Calculated properties

formula, symmetry, system, functional, remark, result
NaCsGeF6, "F-43m, No. 216", -, DFT (PBE), doubtful, directionally averaged hole effective mass (harmonic mean) 7.950 m_e
Hf2GeSiO8, "Cmm2, No. 35", -, DFT (PBEsol), -, directionally averaged hole effective mass (harmonic mean) 2.113 m_e; Hill-averaged shear modulus G_H 123.9 GPa; Young's modulus E in the Hill approximation 315.0 GPa; Poisson's ratio from the Hill-averaged bulk and shear moduli 0.271; longitudinal wave speed c_L in a polycrystal 7.145 km/s
CsAlS2, Fd-3m, -, WC, doubtful, directionally averaged hole effective mass (harmonic mean) 0.913 m_e
ZrPI, -, "sheet, biaxial in-plane strain ε = +2%", DFT (LDA), -, directionally averaged hole effective mass (harmonic mean) 0.337 m_e; elastic strain energy 7.138 meV/atom; avg. in-plane σ_2D (tension > 0) 1.309 N/m
YTeI, -, sheet, DFT (PBEsol), -, directionally averaged hole effective mass (harmonic mean) 0.506 m_e; average in-plane Young's modulus Y_2D 29.26 N/m
MgZnO2, "Ima2, No. 46", "+2.25% [010] uniaxial strain, lateral dimensions fixed", vdW-DF-C09, -, directionally averaged hole effective mass (harmonic mean) 0.780 m_e; elastic strain energy 3.587 meV/atom; uniaxial stress (tension positive) 4.261 GPa
BaSrHfPbO6, "F-43m, No. 216", -, DFT (PBE), -, directionally averaged hole effective mass (harmonic mean) 1.246 m_e
TaNbO5, Cm, -, DFT (PBE), -, directionally averaged hole effective mass (harmonic mean) 1.269 m_e
YTaBr7Cl, "P1, No. 1", "+2.4% (100) biaxial strain, out-of-plane dimension fixed", DFT (LDA), -, directionally averaged hole effective mass (harmonic mean) 1.142 m_e; elastic strain energy 5.030 meV/atom; mean in-plane stress σ_∥ (positive = tensile) 1.100 GPa
erniggliite (Tl2As2SnS6), -, biaxially strained by +2.4% in the (0001) plane, DFT (PBE), -, directionally averaged hole effective mass (harmonic mean) 1.466 m_e; elastic strain energy 8.280 meV/atom; mean in-plane stress σ_∥ (positive = tensile) 2.026 GPa
ZnGaAlO4, "Imma, No. 74", -, DFT (PBEsol), doubtful, directionally averaged hole effective mass (harmonic mean) 1.532 m_e
InAlO3, "Cc, No. 9", "+3% [010] uniaxial strain, lateral dimensions fixed", DFT (PBE), doubtful, directionally averaged hole effective mass (harmonic mean) 9.181 m_e
InGa3Se2S2, "P3m1, No. 156", -, revTPSS, -, directionally averaged hole effective mass (harmonic mean) 0.314 m_e
SrPbAsBr, Pmm2, -, PBE+D3(BJ), -, directionally averaged hole effective mass (harmonic mean) 0.843 m_e
Mg2TiSiO6, "R3, No. 146", -, DFT (PBE), -, directionally averaged hole effective mass (harmonic mean) 1.690 m_e
Mg3STe2, "P-3m1, No. 164", -, optB88-vdW, -, directionally averaged hole effective mass (harmonic mean) 0.345 m_e
Sc2O2Se, I4/mmm, -, DFT (LDA), -, directionally averaged hole effective mass (harmonic mean) 0.465 m_e
CSi7, I-42m, -, DFT (PBE), -, directionally averaged hole effective mass (harmonic mean) 0.289 m_e; Hill-averaged shear modulus G_H 75.82 GPa; Young's modulus E in the Hill approximation 184.3 GPa; C11 183.2 GPa; C12 69.85 GPa
WMoS2Se2, "Pm, No. 6", biaxially strained by +1.5% in the (001) plane, GFN1-xTB (tight binding), doubtful: it relaxed to a cell whose proportions differ from the given one's by over 8%, directionally averaged hole effective mass (harmonic mean) 0.842 m_e; elastic strain energy 4.827 meV/atom; mean in-plane stress σ_∥ (positive = tensile) 2.782 GPa
SnSi5C6, "Pm, No. 6", biaxially strained by +1.5% in the (001) plane, DFT (PBEsol), -, directionally averaged hole effective mass (harmonic mean) 0.547 m_e
K2CdF2Br2, "P4/mmm, No. 123", keeping the K2CdF2I2 lattice, rev-vdW-DF2, -, directionally averaged hole effective mass (harmonic mean) 1.276 m_e
WMoS4, "Pm, No. 6", biaxially strained by +1% in the (001) plane, GFN1-xTB (tight binding), -, directionally averaged hole effective mass (harmonic mean) 0.737 m_e; elastic strain energy 2.267 meV/atom; mean in-plane stress σ_∥ (positive = tensile) 2.068 GPa
H2YGaO4, Pm, -, GLLB-SC, doubtful, directionally averaged hole effective mass (harmonic mean) 2.495 m_e
MgZn2In2O6, "R3m, No. 160", biaxially strained by +0.8% in the (0001) plane, DFT (PBEsol), -, directionally averaged hole effective mass (harmonic mean) 1.278 m_e; elastic strain energy 1.262 meV/atom; mean in-plane stress σ_∥ (positive = tensile) 2.166 GPa
Y2ScInN4, "I-4m2, No. 119", -, AM05, -, directionally averaged hole effective mass (harmonic mean) 0.404 m_e
cubic perovskite CsCdF3, "Pm-3m, No. 221", "+3% (111) biaxial strain, out-of-plane dimension fixed", DFT (LDA), doubtful, directionally averaged hole effective mass (harmonic mean) 1.072 m_e
CdI2-type MgCl2, -, biaxially strained by +1% in the (0001) plane, rVV10, -, directionally averaged hole effective mass (harmonic mean) 1.134 m_e; elastic strain energy 1.172 meV/atom; mean in-plane stress σ_∥ (positive = tensile) 0.828 GPa
WMo2S6, Cm, -1.5% biaxial strain in the (001) plane, vdW-DF2, -, directionally averaged hole effective mass (harmonic mean) 0.807 m_e
Sn2GeSiO6, R3, -, DFT (PBEsol), -, directionally averaged hole effective mass (harmonic mean) 0.492 m_e
Sn3S2Se4, "R3, No. 146", -, RPBE+D3(BJ), -, directionally averaged hole effective mass (harmonic mean) 0.596 m_e
ZnGeCl6, -, sheet, DFT (PBEsol), doubtful, directionally averaged hole effective mass (harmonic mean) 1.949 m_e
Sr2BiTaO6, "R-3, No. 148", -, DFT (PBEsol), -, directionally averaged hole effective mass (harmonic mean) 0.483 m_e